Computed values

amorphous In-Ga-Zn-O (In:Ga:Zn = 3:1:1), In atom (bonded to 5 O; 2.93 Å from the defect) at interstitial H (charge -1; as a hydroxyl; nearest metals Zn at 2.6 Å, In at 2.9 Å, In at 2.9 Å, Ga at 3.0 Å and In at 3.1 Å)
functional: LAK on r2SCAN geometries
remark: such values missed their lab check, which had only other elements; a learned potential made the glass; it may ionize in a larger cell; metals trap two of the electrons, and in HSE06 such forms are almost never as stable as charge +1
¹¹⁵In quadrupolar coupling constant C_Q: -145 MHz

amorphous InGaO_x (In/Ga = 2/1), In atom (bonded to 5 O at 2.06 to 2.24 Å) (the lower in coupling of 2 such), defect-free, quenched sample 4
functional: HSE06 on r2SCAN geometries
remark: such values missed their lab check, which had only other elements; a learned potential made the glass
¹¹⁵In quadrupolar coupling constant C_Q: -206 MHz

amorphous InZnO_x (In/Zn = 5/1), In atom (bonded to 5 O; 3.19 Å from the defect) (the higher in coupling of 2 such) at interstitial H (charge +1; as a hydroxyl; nearest metals In at 2.5 Å, In at 2.6 Å, In at 2.7 Å, In at 2.8 Å and In at 3.2 Å)
functional: HSE06 on r2SCAN geometries
remark: such values missed their lab check, which had only other elements; a learned potential made the glass
¹¹⁵In quadrupolar coupling constant C_Q: 312 MHz

amorphous In-Ga-Zn-O (In:Ga:Zn = 2:1:3), In atom (bonded to 6 O; 2.86 Å from the defect) at interstitial H (charge -1; as a hydroxyl; nearest metals In at 2.3 Å, In at 2.5 Å, Zn at 2.5 Å, Zn at 2.6 Å and Zn at 2.7 Å)
functional: DFT (r2SCAN)
remark: such values missed their lab check, which had only other elements; a learned potential made the glass; metals trap two of the electrons, and in HSE06 such forms are almost never as stable as charge +1
¹¹⁵In quadrupolar coupling constant C_Q: 135 MHz
quadrupolar asymmetry parameter ηQ: 0.49

amorphous InZnO_x (In/Zn = 2/1), In atom (bonded to 5 O; 3.67 Å from the defect) at interstitial H (charge +1; as a hydroxyl; nearest metals Zn at 2.4 Å, In at 2.6 Å, In at 2.8 Å, In at 2.9 Å and In at 3.0 Å)
functional: LAK on r2SCAN geometries
remark: such values missed their lab check, which had only other elements; a learned potential made the glass; the structure isn't a minimum in HSE06
¹¹⁵In quadrupolar coupling constant C_Q: -95 MHz

amorphous In-Ga-Zn oxide (In:Ga:Zn = 4:1:1), In atom (bonded to 6 O; 2.69 Å from the defect) at interstitial H (charge +1; as a hydroxyl; nearest metals Ga at 2.3 Å, Ga at 2.6 Å, In at 2.7 Å, Zn at 3.2 Å and In at 3.2 Å)
functional: HSE06 on r2SCAN geometries
remark: such values missed their lab check, which had only other elements; a learned potential made the glass
¹¹⁵In quadrupolar coupling constant C_Q: 131 MHz

amorphous In-Ga-Zn-O (In:Ga:Zn = 2:3:1), In atom (with a share of the trapped electrons; neighbours O at 2.14, 2.15, 2.18 and 2.19 Å; nearest metal Ga at 2.68 Å; 1.75 Å from the defect) at an O vacancy (charge 0; the missing O was bonded to 1 In and 2 Ga; nearest metals Ga at 1.6 Å, In at 1.7 Å, Ga at 2.2 Å, Zn at 2.9 Å and In at 3.1 Å)
functional: DFT (r2SCAN)
remark: such values missed their lab check, which had only other elements; a learned potential made the glass
¹¹⁵In quadrupolar coupling constant C_Q: 216 MHz
quadrupolar asymmetry parameter ηQ: 0.73

In2O3 in the amorphous phase, In atom (bonded to 6 O; 2.30 Å from the defect) at an O vacancy (charge 0; the missing O was bonded to 4 In; nearest metals In at 1.7 Å, In at 2.0 Å, In at 2.3 Å, In at 2.7 Å and In at 3.4 Å)
functional: DFT (r2SCAN)
remark: such values missed their lab check, which had only other elements; a learned potential made the glass; the sign means little, as η is near 1
¹¹⁵In quadrupolar coupling constant C_Q: 196 MHz
quadrupolar asymmetry parameter ηQ: 0.92